Simulation summary

The reaction N-[C3H7Cl2Si]* + Ru(EtCp)2 → N-Ru(EtCp)* + [C3H7Cl2Si]EtCp (Ru(EtCp)2 = bis(ethylcyclopentadienyl)ruthenium) at a full inhibitor layer of trichloro(propyl)silane (bound by Si(nPr)Cl3 + H* → SiC3H7Cl2* + HCl; 2.6 per nm²) on amorphous Si3N4 film surface with NH2 and NH site densities of 4.3 and 4.3 nm⁻², respectively (cell footprint 1.16 nm², gas pressure set to 10 Pa) was studied in transition-state theory on HSE06-D3(BJ)//r2SCAN+rVV10 (remark: not checked against measurements; from a constrained structure, not a true saddle; its edge-sharing tetrahedra may be unusually reactive; one patch of a glass that a learned potential made; the final products' energy is unknown; the slab has a lower form; with estimated vibrations), where its log10 of the net rate per site in s⁻¹ at 150 °C, ignoring competing reactions equals -67.9, its log10 of the net rate per site in s⁻¹ at 250 °C, ignoring competing reactions equals -55.2 and its log10 of the net rate per site in s⁻¹ at 350 °C, ignoring competing reactions equals -46.6.
The reaction O-H* + Hf(MeCp)2Me(OMe) → O-Hf(MeCp)2Me* + MeOH (Hf(MeCp)2Me(OMe) = methoxo(methyl)bis(methylcyclopentadienyl)hafnium) at a full inhibitor layer of trimethoxy(propyl)silane (bound by Si(nPr)(OMe)3 + H* → SiC5H13O2* + CH4O; 2.8 per nm²), less one molecule per cell, on a-SiO2 with an OH site density of 4.1 sites/nm² (cell footprint 1.45 nm², gas pressure set to 10 Pa) was studied in transition-state theory on r2SCAN+rVV10 (remark: not checked against measurements; a spectator ligand has slipped on or left its metal; one patch of a glass that a learned potential made; the slab has a lower form; with estimated vibrations), where its log10 of the net rate per site in s⁻¹ at 150 °C, ignoring competing reactions equals -4.7, its log10 of the net rate per site in s⁻¹ at 250 °C, ignoring competing reactions equals -4.7 and its log10 of the net rate per site in s⁻¹ at 350 °C, ignoring competing reactions equals -4.7.